- Li₅RhO₄ (lithium rhodium oxide) [C2/m]: PBEsol energy of formation -1.63 eV per atom